According to harmonic transition-state theory on optB88-vdW//rev-vdW-DF2, CCCCC* formation from the C5* ring on Rh(211) (ring-C5: a ring of bare carbon atoms) (remark: the same calculation in rev-vdW-DF2 missed its lab check on barriers; the surface itself rearranges) has a log10(kf/s⁻¹) at 200 °C of 7.5, a log10(kf/s⁻¹) at 300 °C of 8.5 and a log10(kf/s⁻¹) at 400 °C of 9.3.

According to HSE06 on r2SCAN geometries, an O atom (bonded to 3 Ga; 3.54 Å from the defect) at interstitial H (charge +1; as a hydroxyl; nearest metals Ga at 2.3 Å, Ga at 2.3 Å, Ga at 2.8 Å, Ga at 2.8 Å and Ga at 3.2 Å) in non-crystalline Ga₂O₃ (remark: such values missed their lab check; a learned potential made the glass) has a C_Q(¹⁷O) of 6.50 MHz.

At the ωB97M-V//r2SCAN+rVV10 level, the reaction N-H* + HfCp2Cl2 → N-Hf(C5H5)2Cl* + HCl (HfCp2Cl2 = dichlorobis(cyclopentadienyl)hafnium) on amorphous Si3N4 with 4.3 NH2 and 4.3 NH per nm² (1.16 nm² cell) (remark: not checked against measurements; its edge-sharing tetrahedra may be unusually reactive; one patch of a glass that a learned potential made; the slab has a lower form) shows a reaction energy to the fully separated products, referenced to the separated reactants of 0.43 eV.

According to binary-encounter-Bethe (BEB) theory on Hartree-Fock orbitals with an ωB97M-V threshold, gaseous SiMe3(SMe) (name: (methanethiolato)trimethylsilane) (remark: not checked against measurements) has a k_ion (Maxwellian electrons, kBT = 2 eV) of 5.6e-16 m³/s, a k_ion (Maxwellian electrons, kBT = 3 eV) of 4.1e-15 m³/s, a k_ion (Maxwellian electrons, kBT = 5 eV) of 2.6e-14 m³/s and a k_ion (Maxwellian electrons, kBT = 10 eV) of 1.3e-13 m³/s.

According to ωB97M-V//ωB97X-D3(BJ), the gas-phase ion-pair formation e⁻ + B(CF3) → B⁺ + CF3⁻ + e⁻ (remark: not checked against measurements) has a minimum energy thermochemically required for the reaction at 0 K of 9.87 eV.

According to HSE06 hybrid DFT, self-trapped holes (a peroxide at charge +2) in amorphous In-Ga oxide (In:Ga = 2:1) (on atoms within a few Å of an O site at the top of the valence band, originally bonded to In at 2.14 Å, In at 2.19 Å, In at 2.20 Å, In at 2.27 Å) (remark: a learned potential made the glass; not checked against measurements, and a related check on crystals missed; one site in one model) has a (+2/0) level's depth below the conduction band minimum of 1.14 eV and a (+2/0) level relative to the valence band maximum of 1.25 eV.

At the r2SCAN + Boltzmann transport with a constant relaxation time level, monoclinic Ca₄Pd₄Si₃ (space group C2/c) (r2SCAN structure, axes b < c < a) (remark: this method missed its lab check on Hall coefficients for a constant mean free path) shows a directional mean of the ordinary Hall coefficient for ωcτ ≪ 1 at 295 K (RH < 0 for electrons) of 3.55 ×10⁻¹⁰ m³/C.

According to PBE0-D3(BJ)//ωB97X-D3(BJ), the gas-phase EI fragmentation CHF=CF + e⁻ → [CHFC]⁺ + F + 2e⁻ (parent molecule: 1,2-difluorovinyl radical) (remark: not checked against measurements) has a minimum energy thermochemically required for the reaction at 0 K of 15.50 eV.